Relaxed structures from a DFT study of these cases:
- a 2-atom Co cluster on bare Si(100), with buckled dimers (p(2×2))
- a single Co adatom on bare Si(100), with buckled dimers (p(2×2))
- a 3-atom Co cluster on bare Si(100), with buckled dimers (p(2×2))
- a 4-atom Co cluster on bare Si(100), with buckled dimers (p(2×2))
- a 5-atom Co cluster on bare Si(100), with buckled dimers (p(2×2))
- a 6-atom Co cluster on bare Si(100), with buckled dimers (p(2×2))

They can include metastable forms and reference structures, such as a clean host or a free molecule. Learned potentials proposed many of the starting structures, and made any amorphous part.

A slab (Co6H16Si56, net moment 4 μB), relaxed in r2SCAN+rVV10 with the first 32 atoms held:
78
Lattice="10.8715 0 0 0 10.8715 0 0 0 27.7" pbc="T T F"
H 0.814 0.798 2.007
H 6.227 0.815 2
H 1.92 1.904 2.007
H 7.338 1.927 2
H 3.515 3.532 2.007
H 8.969 3.509 2
H 4.622 4.638 2.007
H 10.08 4.621 2
H 6.25 6.233 2.007
H 0.791 6.251 2
H 7.356 7.34 2.007
H 1.903 7.362 2
H 3.533 8.945 2
H 8.951 8.968 2.007
H 4.644 10.056 2
H 10.057 10.074 2.007
Si 0 0 2.928
Si 5.436 0 2.928
Si 2.718 2.718 2.928
Si 8.154 2.718 2.928
Si 0 5.436 2.928
Si 5.436 5.436 2.928
Si 2.718 8.154 2.928
Si 8.154 8.154 2.928
Si 4.077 1.359 4.287
Si 9.513 1.359 4.287
Si 1.359 4.077 4.287
Si 6.795 4.077 4.287
Si 4.077 6.795 4.287
Si 9.513 6.795 4.287
Si 1.359 9.513 4.287
Si 6.795 9.513 4.287
Si 5.5 2.671 5.635
Si 10.807 2.78 5.601
Si 0.056 8.124 5.624
Si 5.378 8.209 5.645
Si 2.699 0.027 5.66
Si 8.136 0.006 5.687
Si 2.727 5.417 5.677
Si 8.151 5.417 5.652
Si 1.219 1.36 6.878
Si 3.999 3.871 6.93
Si 6.76 6.809 6.903
Si 9.53 9.444 6.944
Si 6.872 1.445 7.131
Si 9.554 4.153 7.068
Si 1.393 6.806 7.077
Si 4.057 9.589 7.075
Si 8.577 7.733 8.242
Si 10.762 0.048 8.257
Si 2.53 2.596 8.316
Si 10.853 5.565 8.491
Si 2.558 8.307 8.489
Si 5.474 0.244 8.581
Si 8.259 2.862 8.562
Si 5.09 5.056 8.589
Si 6.847 9.235 8.9
Co 6.476 6.799 9.125
Co 4.617 9.043 9.25
Co 8.939 6.047 9.571
Si 1.318 4.037 9.695
Si 9.747 1.488 9.809
Si 4.197 6.974 9.803
Si 1.331 9.876 9.765
Si 7.134 4.638 9.882
Si 2.486 1.096 10.226
Co 8.219 8.44 10.423
Si 3.381 4.944 10.47
Si 5.194 3.501 10.58
Co 6.316 10.314 10.744
Si 4.831 1.096 10.77
Si 8.453 10.71 10.952
Si 5.871 8.191 11.119
Si 0.631 2.362 11.236
Si 9.928 7.047 11.277
Si 10.341 9.317 11.253
Co 5.523 5.841 11.358
Si 7.655 6.486 11.534

A slab (Co6H16Si56, net moment 6 μB), relaxed in r2SCAN+rVV10 with the first 32 atoms held:
78
Lattice="10.8715 0 0 0 10.8715 0 0 0 27.7" pbc="T T F"
H 0.814 0.798 2.007
H 6.227 0.815 2
H 1.92 1.904 2.007
H 7.338 1.927 2
H 3.515 3.532 2.007
H 8.969 3.509 2
H 4.622 4.638 2.007
H 10.08 4.621 2
H 6.25 6.233 2.007
H 0.791 6.251 2
H 7.356 7.34 2.007
H 1.903 7.362 2
H 3.533 8.945 2
H 8.951 8.968 2.007
H 4.644 10.056 2
H 10.057 10.074 2.007
Si 0 0 2.928
Si 5.436 0 2.928
Si 2.718 2.718 2.928
Si 8.154 2.718 2.928
Si 0 5.436 2.928
Si 5.436 5.436 2.928
Si 2.718 8.154 2.928
Si 8.154 8.154 2.928
Si 4.077 1.359 4.287
Si 9.513 1.359 4.287
Si 1.359 4.077 4.287
Si 6.795 4.077 4.287
Si 4.077 6.795 4.287
Si 9.513 6.795 4.287
Si 1.359 9.513 4.287
Si 6.795 9.513 4.287
Si 5.462 2.708 5.619
Si 8.175 5.401 5.648
Si 2.702 5.46 5.632
Si 0.024 8.125 5.631
Si 5.405 8.196 5.636
Si 8.149 10.846 5.648
Si 2.715 -0.001 5.675
Si 10.846 2.767 5.675
Si 4.044 4.048 6.897
Si 6.813 6.811 6.87
Si 1.335 1.373 6.98
Si 6.818 1.364 7.007
Si 9.526 9.466 6.96
Si 9.501 4.104 7.136
Si 1.363 6.792 7.054
Si 4.078 9.528 7.092
Si 5.462 5.311 8.197
Si 2.739 2.719 8.297
Si 8.529 7.873 8.341
Si 10.838 10.861 8.278
Si 5.396 0.174 8.421
Si 8.235 2.597 8.465
Si 0.096 5.463 8.546
Si 2.605 8.189 8.492
Co 8.724 5.702 8.832
Co 6.534 7.168 9.078
Co 4.64 9.068 9.438
Si 6.85 9.481 9.402
Si 6.971 4.184 9.565
Si 4.157 6.837 9.575
Si 9.622 1.252 9.817
Si 4.22 1.672 9.849
Si 1.417 3.955 9.794
Si 1.252 9.615 9.803
Si 9.932 6.7 10.385
Si 2.127 0.821 10.477
Co 5.446 5.426 10.621
Co 8.277 8.28 10.63
Si 3.463 4.524 10.795
Si 7.657 6.057 10.919
Si 8.45 10.517 11.101
Si 0.452 2.274 11.169
Si 5.75 7.695 11.214
Si 10.392 8.847 11.236
Si 5.226 3.134 11.478
Co 6.305 9.814 11.613

A slab (Co6H16Si56), relaxed in PBEsol with the first 32 atoms held:
78
Lattice="10.8715 0 0 0 10.8715 0 0 0 27.7" pbc="T T F"
H 0.814 0.798 2.007
H 6.227 0.815 2
H 1.92 1.904 2.007
H 7.338 1.927 2
H 3.515 3.532 2.007
H 8.969 3.509 2
H 4.622 4.638 2.007
H 10.08 4.621 2
H 6.25 6.233 2.007
H 0.791 6.251 2
H 7.356 7.34 2.007
H 1.903 7.362 2
H 3.533 8.945 2
H 8.951 8.968 2.007
H 4.644 10.056 2
H 10.057 10.074 2.007
Si 0 0 2.928
Si 5.436 0 2.928
Si 2.718 2.718 2.928
Si 8.154 2.718 2.928
Si 0 5.436 2.928
Si 5.436 5.436 2.928
Si 2.718 8.154 2.928
Si 8.154 8.154 2.928
Si 4.077 1.359 4.287
Si 9.513 1.359 4.287
Si 1.359 4.077 4.287
Si 6.795 4.077 4.287
Si 4.077 6.795 4.287
Si 9.513 6.795 4.287
Si 1.359 9.513 4.287
Si 6.795 9.513 4.287
Si 2.693 0.016 5.643
Si 8.144 0.014 5.645
Si 0.019 2.693 5.639
Si 2.725 5.441 5.633
Si 8.208 5.377 5.589
Si 5.39 8.214 5.607
Si 5.475 2.691 5.689
Si 0.015 8.111 5.668
Si 6.827 6.736 6.853
Si 1.304 1.321 7.023
Si 4.058 4.064 6.988
Si 9.556 4.064 6.992
Si 9.403 9.392 6.968
Si 6.82 1.343 7.122
Si 1.458 6.816 7.078
Si 4.151 9.749 7.065
Co 5.262 7.946 7.913
Si 7.547 8.772 8.348
Si 10.803 10.734 8.28
Si 8.309 2.662 8.444
Si 2.627 2.765 8.369
Si 0.272 5.241 8.36
Si 5.091 5.629 8.409
Si 2.919 8.136 8.409
Si 5.499 0.053 8.638
Si 9.352 7.101 8.734
Co 9.04 4.933 9.103
Co 7.073 6.679 9.067
Si 6.877 4.232 9.465
Si 1.453 9.517 9.649
Si 9.595 1.205 9.785
Si 4.226 1.723 9.85
Co 6.231 9.246 9.948
Si 4.593 7.501 10.031
Si 1.405 3.985 10.123
Si 2.148 0.786 10.445
Si 8.119 10.31 10.449
Co 8.415 8.162 10.568
Si 10.589 8.163 10.554
Co 5.498 5.473 10.652
Si 3.636 4.35 10.759
Si 10.564 5.682 10.803
Si 8.036 5.805 10.974
Si 0.42 2.099 11.257
Si 5.54 3.099 11.359
Si 6.423 7.485 11.544

A slab (Co6H16Si56), relaxed in rev-vdW-DF2 with the first 32 atoms held:
78
Lattice="10.8715 0 0 0 10.8715 0 0 0 27.7" pbc="T T F"
H 0.814 0.798 2.007
H 6.227 0.815 2
H 1.92 1.904 2.007
H 7.338 1.927 2
H 3.515 3.532 2.007
H 8.969 3.509 2
H 4.622 4.638 2.007
H 10.08 4.621 2
H 6.25 6.233 2.007
H 0.791 6.251 2
H 7.356 7.34 2.007
H 1.903 7.362 2
H 3.533 8.945 2
H 8.951 8.968 2.007
H 4.644 10.056 2
H 10.057 10.074 2.007
Si 0 0 2.928
Si 5.436 0 2.928
Si 2.718 2.718 2.928
Si 8.154 2.718 2.928
Si 0 5.436 2.928
Si 5.436 5.436 2.928
Si 2.718 8.154 2.928
Si 8.154 8.154 2.928
Si 4.077 1.359 4.287
Si 9.513 1.359 4.287
Si 1.359 4.077 4.287
Si 6.795 4.077 4.287
Si 4.077 6.795 4.287
Si 9.513 6.795 4.287
Si 1.359 9.513 4.287
Si 6.795 9.513 4.287
Si 5.457 2.719 5.619
Si 0.042 8.116 5.649
Si 5.405 8.178 5.644
Si 2.693 0.016 5.652
Si 8.111 0.015 5.675
Si 0.015 2.718 5.658
Si 8.181 5.41 5.66
Si 2.696 5.45 5.713
Si 6.798 6.799 6.946
Si 9.534 9.506 6.941
Si 1.382 1.371 7.045
Si 4.067 3.995 6.991
Si 9.558 4.08 7.037
Si 3.954 9.464 7.003
Si 6.758 1.406 7.068
Si 1.292 6.751 7.157
Si 10.816 0.024 8.328
Si 5.159 0.269 8.389
Si 8.154 2.781 8.428
Si 5.465 5.209 8.397
Si 8.63 7.94 8.428
Si 2.873 2.569 8.501
Si 10.695 5.487 8.571
Si 2.441 8.267 8.571
Si 6.751 9.414 8.795
Co 6.508 7.111 9.15
Co 4.495 9.024 9.159
Si 9.634 1.492 9.726
Si 1.36 3.997 9.737
Si 7.38 4.585 9.74
Co 8.907 6.267 9.721
Si 4.131 6.877 9.691
Si 1.033 9.616 9.981
Si 4.269 1.483 10.463
Co 5.95 10.69 10.501
Si 2.003 0.809 10.594
Co 7.964 8.659 10.576
Si 3.321 4.811 10.705
Co 5.497 5.309 10.717
Si 8.133 0.04 10.816
Si 5.659 8.505 11.056
Si 0.393 2.396 11.233
Si 7.254 6.54 11.473
Si 9.622 7.199 11.534
Si 10.007 9.496 11.571
Si 5.025 3.396 11.796
